La2Cu2I (P-6m2) (on the lattice of La2Ni2I) was studied in DFT (PBEsol), where its room-temperature resistivity equals 74.1 uOhm cm.
Sn3GeS2Se6 (P3m1) (+1.2% uniaxial strain along [1-100]) was studied in r²SCAN+D3(BJ) (remark: without LO-TO splitting), where its highest Γ-point phonon frequency equals 330 1/cm.
MnZrCa₂O₆ (Fm-3m) was studied in PET-OMat-S (machine-learned potential) (remark: not the ground state; without LO-TO splitting), where its highest Γ-point phonon frequency equals 832 1/cm.
VNO (P21/c) was studied in HSE06 hybrid DFT, where its calculated bandgap equals 1.48 eV.
Within HSE06+D3(BJ), VCdI4 (C2/m) is found to have a CBM effective mass of 0.43 m₀.
Al₂InScO₆ (P-3m1) was studied in DFT (PBEsol), where its CBM effective mass equals 0.43 m₀.
Within HSE12s, CuPt₂Sc (I4/mmm) is found to have a volume of 15.3 Å³ per atom.
InAl2NAs2 (P3m1) (+1.5% biaxial strain in the (0001) plane) was studied in SCAN0, where its volume equals 20.0 Å³ per atom.